Simulation summary

## Pt2Bi3Sb (platinum bismuth antimonide) (P21)
r²SCAN+rVV10 results
calculated band gap including spin-orbit coupling: 0.00 eV

## Nb2NiTe6 (niobium nickel telluride) (C2/m)
DFT-HSE06 results
calculated band gap including spin-orbit coupling: 0.00 eV

## MnSb4O12 (P1)
DFT-HSE06 results
calculated band gap including spin-orbit coupling: 2.99 eV

## Ti4WCo3 (P4/mmm)
DFT-r2SCAN results
calculated band gap including spin-orbit coupling: 0.00 eV